Calculations on Ca3SrTe2S2 (space group Cmmm, #65) (+1.5% biaxial strain in the (001) plane, other dimensions held) with DFT (PBEsol) yield a calculated smallest direct gap of 1.695 eV.
Calculations on ZnPbSSe (space group P3m1, #156) with HSEsol yield a calculated smallest direct gap of 1.913 eV.